DFT results

| formula | symmetry | theory | remark | calculated bandgap [eV] |
|---|---|---|---|---|
| triclinic K7NdIrTa7O24 | P1, No. 1 | r2SCANh | 4f levels left out | 1.94 |
| MgMoN2 | P-6m2 | DFT-r2SCAN | - | 0.37 |
| rhombohedral Ag7Nb8O24 | R3, No. 146 | DFT-r2SCAN | - | 0.00 |
| Ga2GeO5 | P-6 | DFT-HSE06 | - | 4.13 |